| Crystal | Symmetry | Method | Result |
|---|---|---|---|
| orthorhombic SbSeBr | No. 62 | r²SCAN+rVV10 | lowest optical vibration at Γ 22 cm⁻¹; highest vibration at Γ, with the longitudinal shift 225 cm⁻¹; mean frequency of the polar vibrations 42 cm⁻¹ |
| PbMgSe2 | P3m1 | rev-vdW-DF2 | net magnetic moment 0.00 μB/atom |
| Ge5H2I2 | P-3m1 | r²SCAN+D4 | computed Kane energy of the transition across the least direct gap 0.00 eV; computed height of the onset of absorption above the band gap 0.41 eV |
| triclinic GaB$_2$F$_7$ | No. 1 | r²SCAN+rVV10 | volume 13.2 Å³/atom |